ordered Sc$_{0.5}$Al$_{0.25}$In$_{0.25}$N (Imma), Imma order with 62% unlike pairs by rev-vdW-DF2 → conduction-band effective mass 0.39 m0
ZrO$_{2}$ (P4$_{2}$/nmc) by SevenNet-l3i5 (machine-learned potential) → lowest ω$_{opt}$(Γ) (< 0 if imaginary) 61.35 cm-1
Ru$_{9}$Mo (P$\bar{6}$m2), -1% biaxial strain in the (0001) plane by r2SCAN (remark: doubtful) → strain energy per atom 6.058 meV per atom
Al$_{2}$Ba (Fd$\bar{3}$m) by MACE-MPA-0 (machine-learned potential) → average volume per atom 25.9 Å3/atom
Nb$_{3}$W (P2/m) by PET-OMat-S (machine-learned potential) → enthalpy of formation 0.00 eV atom⁻¹
PdCo$_{3}$Te$_{4}$ (P2/m) by PBE (remark: doubtful) → enthalpy of formation -0.10 eV atom⁻¹
ordered In$_{0.75}$Ga$_{0.25}$Se$_{0.5}$S$_{0.5}$ (P3m1) by PET-OMat-S+D3(BJ) (machine-learned potential) → enthalpy of formation -0.53 eV atom⁻¹
Al$_{2}$ScLaO$_{6}$ (P$\bar{3}$m1), -0.5% biaxial strain in the (10-10) plane by PET-OMat-S (machine-learned potential) → average volume per atom 12.1 Å3/atom
Al$_{2}$Nb$_{3}$Ti$_{3}$C$_{4}$ (P$\bar{3}$m1) by rev-vdW-DF2 → calculated band gap 0.00 eV
ordered Hf$_{0.5}$Ti$_{0.5}$SnO$_{4}$ (P3m1), +1.5% uniaxial strain along [0001] by PBE → lattice parameter along the a axis 6.193 angstrom, cell parameter along the c axis 10.35 angstrom, density 2.858 g/cm^3, mean distance to the closest neighbouring atom 1.885 angstrom, shortest Hf nearest-neighbour distance 1.923 angstrom, d$_{max}$ from Hf to its first coordination shell 1.955 angstrom
SrAl2Si2 (P-3m1) by SCAN → DOS near E$_{F}$ (about ±0.2 eV) 0.088 states/eV per atom
CuMgP (P$\bar{6}$2m) by PBE (remark: without LO-TO splitting) → top zone-centre optical mode 316 cm-1
LuScAl2O6 (P4/mmm) by r²SCAN+rVV10 → conduction-band effective mass 0.74 m0
MgPbSSe (P3m1) by LDA (remark: doubtful: it includes the strain energy of another functional's geometry) → enthalpy of formation -0.80 eV atom⁻¹
WMoSi4 (Cmme) by PBEsol → average volume per atom 13.3 Å3/atom
KCaCO3F (P-6m2) by GLLB-SC (remark: doubtful) → conduction-band effective mass 1.88 m0